DFT results

When Mg2Si [No. 225] (biaxial ε_∥ = +2%, (001) plane) is calculated with LC-ωPBE, the calculated band gap E_g is 4.19 eV. Experimentally, unstrained Mg2Si (antifluorite, Fm-3m) has a band gap of 0.77 eV (0 K, indirect).
When CdZnFe2Ti8 [No. 139] is calculated with SevenNet-0 (machine-learned potential) (remark: doubtful: it relaxed to a cell whose proportions differ from the given one's by over 8%), the mean atomic volume is 15.9 Å^3/atom.
We ran DFT-PBEsol on Cu2AuAg5 [No. 139] and found that its lowest Γ-point phonon frequency excluding acoustic modes (imaginary reported as negative) is 43.08 cm⁻¹, its e-ph resistivity at 300 K (I ∥ c) is 3.183 μΩ cm and its electronic mean free path at T = 300 K is 32.56 nm.
We ran DFT-r2SCAN on Al5P3As2 [R3m] (+2.4% biaxial strain in the (0001) plane) and found that its out-of-plane strain ε_⊥ for the (0001) orientation is -1.133 %.
When Zr2ZnGa5 [Cmmm] is calculated with DFT-r2SCAN, the mean atomic volume is 17.2 Å^3/atom.
When Sn3TaSe8 [No. 10] is calculated with DFT (LDA), the density of electronic states g(E) within roughly 0.4 eV on either side of the Fermi level is 0.243 states/eV per atom.
When AgCu3V6 [No. 38] is calculated with N12, the density of electronic states g(E) within roughly 0.4 eV on either side of the Fermi level is 0.847 states/eV per atom and the energy of mixing ΔE_mix (reference states: V3Ag2 and V3Cu2, both in space group I4/mmm) is 28.76 meV/atom.
We ran DFT-PBEsol on Cd2Fe3Si [R-3m] (+2.4% biaxial strain in the (0001) plane) and found that its lowest Γ-point phonon frequency excluding acoustic modes (imaginary reported as negative) is 117.0 cm⁻¹.
We ran DFT-PBEsol on PtNiCuAl3 [P4mm] and found that its formation energy is -0.61 eV atom⁻¹.
When Sr3Sc2O5Se [P4/mmm] is calculated with DFT-r2SCAN, the mean atomic volume is 16.6 Å^3/atom.
When Sn2Hf [No. 140] is calculated with DFT-HSE06, the mean atomic volume is 25.6 Å^3/atom.
When Ru3Mo [No. 25] is calculated with DFT-PBEsol, the mean atomic volume is 13.8 Å^3/atom.
We ran DFT-HSE06 on Cu2Cs2Cl2IBr [No. 38] (uniaxial strain ∥ [001]: +4.5%) and found that its lowest Γ-point phonon frequency excluding acoustic modes (imaginary reported as negative) is 35.16 cm⁻¹.
When HfNbCSn [No. 186] is calculated with DFT-PBEsol, the formation energy is -0.69 eV atom⁻¹.
We ran DFT-HSE06 on AlNiRuTi [No. 216] (remark: doubtful: the average over energy may be far from the value at the Fermi level itself, and can even change the other way) and found that its density of electronic states g(E) within roughly 0.2 eV on either side of the Fermi level is 0.587 states/eV per atom.
We ran DFT (LDA) on BiRb2KF6 [No. 146] and found that its formation energy is -2.81 eV atom⁻¹.
We ran DFT-PBEsol on AlIrFeTa [No. 216] and found that its magnetic moment is 0.25 μ_B/atom.
We ran B1WC on Bi2Li5Cs [No. 156] and found that its mean atomic volume is 27.8 Å^3/atom.
When InScS2 [No. 166] is calculated with MACE-MPA-0 (machine-learned potential), the modulus of rigidity (Hill average) is 22.72 GPa, the Young's modulus E in the Hill approximation is 56.89 GPa, the C11 is 75.74 GPa, the C12 is 18.13 GPa, the C13 is 18.35 GPa and the C33 is 83.31 GPa.
We ran AM05 on NaHTe [No. 11] (remark: doubtful) and found that its harmonic average of the effective mass of holes over crystal directions is 0.678 mₑ.
We ran TASK on Rb3NaAuICl2 [Pm] (+0.75% shear strain between [100] and [010]) and found that its calculated direct gap E_g,dir is 5.262 eV.
When Fe6Ti3TaSc2 [No. 107] is calculated with DFT-PBEsol, the isotropic aggregate V_P is 6.285 km s⁻¹, the polycrystalline shear wave velocity is 3.425 km s⁻¹ and the θ_D from the mean sound velocity is 480.3 K.
We ran DFT-HSE06 on Ag4NaCl5 [No. 139] ([001] axis strained by +1.5%, remaining dimensions unchanged) and found that its average nearest-neighbour interatomic distance is 2.806 Å, its minimum first-shell distance around Na is 2.806 Å and its first-shell Na bond distance (max.) is 2.868 Å.
We ran DFT-r2SCAN on SnSc4N2Se [No. 187] (at the lattice parameters of Sc4SnC2Se) and found that its resistivity ρ at 300 K is 41.4 μΩ cm.
We ran PET-OMat-S (machine-learned potential) on Al2Ga3N3P2 [No. 160] and found that its lowest Γ-point phonon frequency excluding acoustic modes (imaginary reported as negative) is 66.89 cm⁻¹.
When InAl5As3Bi3 [P3m1] is calculated with PET-OMAD-S (machine-learned potential), the formation energy is -0.07 eV atom⁻¹.
When TiCo2Si2 [No. 139] is calculated with DFT-HSE06, the calculated band gap E_g is 0.00 eV.
When Mo6Ta [No. 166] (biaxial ε_∥ = +2%, (0001) plane) is calculated with DFT-HSE06, the density of electronic states g(E) within roughly 0.2 eV on either side of the Fermi level is 0.345 states/eV per atom, the energy difference ΔE with respect to the unstrained lattice is 17.13 meV/atom and the avg. in-plane stress (+ = tension) is 8.712 GPa.
We ran DFT (LDA) on YGeTe [No. 129] and found that its mean atomic volume is 23.7 Å^3/atom.
We ran DFT-r2SCAN on Y2Ru3Pt [R-3m] and found that its density of electronic states g(E) within roughly 0.2 eV on either side of the Fermi level is 0.629 states/eV per atom, its modulus of rigidity (Hill average) is 62.15 GPa, its Young's modulus E in the Hill approximation is 167.1 GPa, its C11 is 270.0 GPa, its C12 is 174.8 GPa and its C13 is 113.3 GPa.
When AgRh2MgB [No. 123] is calculated with DFT-r2SCAN, the basal-plane resistivity due to electron-phonon scattering at 300 K is 50.82 μΩ cm, the e-ph resistivity at 300 K (I ∥ c) is 38.76 μΩ cm, the λ_ep is 0.253 and the electronic mean free path at T = 300 K is 12.62 nm.
When AuSrBaGe [No. 160] (at the lattice parameters of BaSrCuGe) is calculated with DFT-r2SCAN, the basal-plane ρλ is 20.68 10⁻¹⁶ Ω m² and the ρλ along the c-axis is 67.94 10⁻¹⁶ Ω m².